Simulation summary

r2SCAN meta-GGA gives PtNiGe (space group P4/nmm) a formation enthalpy of -0.4 eV atom⁻¹.
r2SCAN meta-GGA gives Cu4TiSc (space group P4/mmm) a calculated bandgap of 0.0 eV.
r2SCAN meta-GGA gives Cu2TmSi2 (space group I4/mmm) a formation enthalpy of -0.6 eV atom⁻¹.
r²SCAN+rVV10 predicts that HgHf3Te2 (space group P4/mmm) has a volumetric mass density of 10.62 g/cm^3, a crystal binding energy relative to isolated atoms of 4.87 eV atom⁻¹ and a DOS(E_F) of 0.304 per eV per atom.
r2SCAN meta-GGA gives GaNbB (space group Cmcm) a volumetric mass density of 7.57 g/cm^3, a crystal binding energy relative to isolated atoms of 5.63 eV atom⁻¹ and a DOS(E_F) of 0.366 per eV per atom.
DFT (PBE) gives Sn3NiSr (space group I4mm) a magnetic moment per atom of 0.0 Bohr magnetons per atom.
r2SCAN meta-GGA gives Li2CuO2 (space group Immm) a calculated bandgap of 1.3 eV.
DFT (PBE) predicts that Ir2BaGe2 (space group I4/mmm) has a volumetric mass density of 10.28 g/cm^3, a ΔE vs. competing phases of -82 meV/atom, a crystal binding energy relative to isolated atoms of 5.41 eV atom⁻¹ and a DOS(E_F) of 0.23 per eV per atom.
r2SCAN meta-GGA gives LuAlO3 (space group Pnma) a formation enthalpy of -3.6 eV atom⁻¹.
DFT (PBE) gives the B2 IrSc (1 1 0) surface an E_surf of 1.9 J m-2.
r2SCAN meta-GGA predicts that ReNi2P3 (space group P-6m2) has a calculated bandgap of 0.0 eV.
DFT (PBEsol) gives Pt5NbSi (space group P4/mmm) a formation enthalpy of -0.7 eV atom⁻¹.